DFT results

Compound; Space group; Case; Theory; Remark; Result; expt.
rhombohedral CrAlF6; R-3; -; SevenNet-0 (machine-learned potential); -; "elastic stiffness coefficient c44 60.50 GPa; Poisson's ratio ν_H in the Hill approximation 0.068; speed of sound (longitudinal, polycrystalline) 5.515 km s⁻¹; transverse sound velocity v_t of the polycrystalline aggregate 3.756 km s⁻¹; θ_D from elastic constants 527.9 K"; -
rhombohedral ordered In0.5Ga0.5P; R-3m; Cd_In center, 1 out of 8; DFT-LDA; doubtful: the moment doesn't fit the electron count, so bands are partly filled on this k-mesh; "total magnetization of the cell 0.534 μ_B; largest single-site spin moment (m_max) 0.039 μ_B"; -
ZrTiMo2Si4; Pmm2; neutral Si vacancy (next to 3 Mo, 6 Si, 2 Ti and 1 Zr), 32-atom cell; DFT (PBEsol); -; electronic DOS in a window of about ±0.4 eV centered on the Fermi energy 0.729 states/eV per atom; -
monoclinic Cu2ZnSnSe3Te; Cm; -; DFT (r2SCAN); -; "unit-cell parameter a 8.232 Å; lattice parameter b 8.173 Å; cell parameter along the c axis 7.110 Å"; -
ScVP2O8; C2/m; neutral O vacancy (site 2 of 3), 36-atom cell, from the pure elements; r2SCAN+D3(BJ); -; energy of formation 4.72 eV; -
6H-SiC; P63mc; Sn substituting for C (site 3 of 3), 1 in 24; r2SCAN+D3(BJ); doubtful: the cell, or its vacuum, may be too small for this result; "calculated largest energy gap near the Fermi level 0.294 eV; calculated occupied-unoccupied gap 0.000 eV"; undoped SiC (6H, P63mc): band gap = 3.0 eV (indirect)
orthorhombic HfTi2NbN4; Cmmm; Se_N center (next to 2 Hf, 2 Nb and 2 Ti), 1 out of 16; DFT (r2SCAN); doubtful: two programs disagree under PBEsol; ΔE_sub 4.64 eV; -
monoclinic Hf6ZrC3N4; C2/m; v_N^{0} center (next to 3 Hf and 3 Zr), 42-atom cell, chemical potentials of the pure elements; r2SCAN+SOC; doubtful: it includes the strain energy of another functional's geometry; energy of formation 3.56 eV; -